Calculated properties

Crystal & Case & Functional & Remark & Result \\
\hline
CH3 adsorbed on Mo(110) precovered with 1.1 PhMe per nm² & periodic surface cell of 1.75 square nanometres & r2SCAN+rVV10//rev-vdW-DF2 & the same calculation in rev-vdW-DF2 missed its lab check on clean surfaces & binding energy to the surface (negative if bound) -2.62 eV \\
1,3-cyclohexadiene adsorbed on Ru(0001) precovered with 4.9 C$_{2}$H$_{5}$ per nm² & 1.02 nm² cell, chd: 1,3-cyclohexadiene & r2SCAN+rVV10//rev-vdW-DF2 & the same calculation in rev-vdW-DF2 missed its lab check on clean surfaces; the layer has a lower arrangement that the search missed; the search may have missed a lower arrangement of the layer & binding energy to the surface (negative if bound) -1.07 eV; change in E$_{ads}$ with respect to the pristine surface (positive = less strongly bound) 1.82 eV \\
acetylacetone (enol) adsorbed on GaN(10-10), with one NH2 on each top Ga and one H on each top N & coverage 1.01 per nm², intact & HSE06-D3//r2SCAN+rVV10 & not checked against measurements; at best metastable, as a reacted form is lower in r2SCAN+rVV10 & ΔE$_{ads}$ (negative means binding) -0.58 eV \\
Co(acac)3 adsorbed on Si-terminated CoSi2(111) precovered with 6.1 Co per nm² & 1.49 nm² cell, acac: acetylacetonate & r2SCAN+rVV10//rev-vdW-DF2 & the same calculation in rev-vdW-DF2 missed its lab check on clean surfaces; may include the slab's own magnetism & binding energy to the surface (negative if bound) -2.55 eV; change in E$_{ads}$ with respect to the pristine surface (positive = less strongly bound) -1.28 eV \\
AlHCl$_{2}$* on Al-terminated Ni$_{2}$Al$_{3}$(10-11) & - & r2SCAN+rVV10//rev-vdW-DF2 & the same calculation in rev-vdW-DF2 missed its lab check & binding energy to the surface (negative if bound) -2.51 eV; formation energy referenced to solid Al and gas-phase HCl and H$_{2}$ -4.19 eV \\
SiMe3(NMe2) adsorbed on Si(100)-(2×1), with one Br on each dimer atom & coverage 0.85 per nm², intact & r2SCAN+rVV10 & not checked against measurements & ΔE$_{ads}$ (negative means binding) -0.55 eV \\
aniline adsorbed on fluorinated wurtzite ZnO(0001), with 5.6 bridging F per nm² & 0.92 intact molecules per nm² & r2SCAN+rVV10 & not checked against measurements; the slab has an unscreened polarization field; a bond of the surface opens & ΔE$_{ads}$ (negative means binding) -2.14 eV \\
C$_{2}$H$_{4}$ on CO-precovered Ir(211) (4.4 CO/nm²) & periodic surface cell of 1.82 square nanometres & r2SCAN+rVV10//rev-vdW-DF2 & the same calculation in rev-vdW-DF2 missed its lab check on clean surfaces & binding energy to the surface (negative if bound) -2.00 eV \\